Simulation summary

InGaZnO4 (amorphous, low density, 5.53 g/cm³), O atom (bonded to 2 In and 2 Zn; 3.05 Å from the defect) at an O vacancy (charge 0; the missing O was bonded to 2 In and 1 Ga; nearest metals In at 1.5 Å, Ga at 1.7 Å, In at 2.5 Å, Zn at 3.2 Å and In at 3.5 Å)
functional: DFT-r2SCAN
remark: such values missed their lab check; a learned potential made the glass
quadrupole coupling C_Q of ¹⁷O: 2.65 MHz
field-gradient asymmetry η: 0.84